ωB97X-D3(BJ) predicts that the TaI$_{5}$ + GeH$_{4}$ → TaHI$_{4}$ + GeH$_{3}$I ligand-exchange transition state in the gas phase (via the spin-singlet route) has a Ta-I distance (breaking bond) of 2.85 Å, a Ta-I Mayer bond order (breaking bond) of 0.71, a Ge-H distance (breaking bond) of 1.81 Å, a Ge-H Mayer bond order (breaking bond) of 0.30, a Ta-H distance (forming bond) of 1.81 Å and a Ta-H Mayer bond order (forming bond) of 0.55.
ωB97X-D3(BJ) gives a ligand-transfer intermediate in the gas-phase reaction TaHI$_{4}$ + AlH$_{3}$ → TaH$_{2}$I$_{3}$ + AlH$_{2}$I (spin singlet, original and newly formed bonds coexisting) a Ta-I distance (bond that the reaction breaks) of 2.82 Å, a Ta-I Mayer bond order (bond that the reaction breaks) of 0.71, a Al-H distance (bond that the reaction breaks) of 1.70 Å, a Al-H Mayer bond order (bond that the reaction breaks) of 0.39, a Ta-H distance (bond that the reaction forms) of 1.86 Å and a Ta-H Mayer bond order (bond that the reaction forms) of 0.51.
ωB97X-D3(BJ) predicts that Ta(CH$_{3}$O)I$_{4}$ + CH$_{3}$OH → Ta(CH$_{3}$O)$_{2}$I$_{3}$ + HI (gas-phase protonolysis) has a Ta-I distance (reacting bond in the first reactant) of 2.64 Å, a Ta-I Mayer bond order (reacting bond in the first reactant) of 1.15, a Hirshfeld charge on the Ta in the first reactant of 0.44 e, a H-O distance (reacting bond in the second reactant) of 0.96 Å and a H-O Mayer bond order (reacting bond in the second reactant) of 0.98.